Task: estimate the HISS result for In substituting for Ge (site 2 of 2) in Ge2Si3C3 (space group Pm) (1 in 8).
Answer: density of states within about 0.4 eV of the Fermi level 0.100 states/eV per atom

Q: What does DFT-PBEsol give for the (010) surface of Au6Ag5Ge (space group C2/m) (8.6 Å film)?
A: The surface energy is 1.14 J/m².

Task: estimate the MACE-MPA-0 (machine-learned potential) result for Zr_Ta in Na₂LiTaS₄ (space group P4̄2m) (1 in 4).
Answer: substitution energy -0.36 eV

Task: estimate the r2SCAN+SOC result for the (11-20) surface of YScAl2N4 (space group R3m) (6.2 Å film).
Answer: ionization energy 3.91 eV

Q: What does DFT (LDA) give for the (100) surface plane of Ba₂IrO₄ (space group I4/mmm) (6.0 Å film) (remark: doubtful: it includes the strain energy of another functional's geometry)?
A: The surface energy is 1.29 J/m².

Q: What does DFT (r2SCAN) give for a neutral Zr-on-Ti antisite in Zr3TiN4 (space group P-1) (32-atom cell, from the pure elements)?
A: The formation energy is -0.19 eV.

Task: estimate the DFT-PBEsol result for Vac_Sb⁰ (site 5 of 7) in In₅Al₂Sb₇ (space group P1) (42-atom cell).
Answer: calculated gap between filled and empty levels 0.000 eV

Task: estimate the DFT (r2SCAN) result for ScCo2 (space group Fd-3m).
Answer: density of states within about 0.4 eV of the Fermi level 0.853 states/eV per atom, spin polarisation near the Fermi level -50.21 % and largest spin moment on one atom 1.500 μB

Task: estimate the DFT (LDA) result for the (100) surface plane of LaRuNiAs₂ (space group P4/nmm) (8.5 Å film) (remark: doubtful: it includes the strain energy of another functional's geometry).
Answer: surface energy 1.55 J/m²

Q: What does HSE12s give for Zrᵢ⁰ in Ca₂ZrPd₉ (space group P4/mmm) (24-atom cell) (remark: doubtful: the cell, or its vacuum, may be too small for this result)?
A: The density of states within about 0.4 eV of the Fermi level is 0.275 states/eV per atom.

Q: What does DFT-PBEsol give for Nb₅Mo₄ (space group P3̄m1)?
A: The volume is 16.4 Å³ per atom.

Task: estimate the PET-OMAD-S (machine-learned potential) result for BaSrNi2O6 (space group P-6m2).
Answer: highest zone-centre vibration of the computed cell 650.2 cm⁻¹

Q: What does PET-OMat-S (machine-learned potential) give for CaLa2Zn3 (space group P4/mmm)?
A: The bulk modulus is 39 GPa.

Task: estimate the DFT-PBEsol result for the (100) surface plane of TaMo₂B₂ (space group P4/mbm) (6.1 Å film).
Answer: density of states within about 0.2 eV of the Fermi level 0.739 states/eV per atom

Q: What does hybrid DFT (HSE06) give for La_Y in Mg₃Y₃RhCuZn (space group P3) (1 in 9)?
A: The density of states within about 0.4 eV of the Fermi level is 0.656 states/eV per atom.

Q: What does DFT-PBEsol give for Zr2Ta3Si4 (space group P21/c)?
A: The volume is 16.3 Å³ per atom.